Calculated properties

At the the study of adsorption in HSE06 (starting from r²SCAN's structures) level, the (110) surface of LiNiNbO4 (P4122) (slab: large) shows an E_ads of NH₃ (HSE06) of -0.96 eV.

According to the study of adsorption in HSE06 (starting from r²SCAN's structures), the (101) surface of BaB4O7 (Pnma) has an E_ads of NH₃ (HSE06) of -0.79 eV.

At the the study of adsorption in HSE06 (starting from r²SCAN+rVV10's structures) level, cubic PdFeSb₆(100) (Pn-3, no. 201) (slab: large) shows an E_ads of NH₃ (HSE06) of -1.21 eV.

At the the study of adsorption in HSE06 (starting from r²SCAN's structures) level, orthorhombic TiLi₂TeO₆(100) (Pnn2, no. 34) shows an E_ads of NH₃ (HSE06) of -1.05 eV.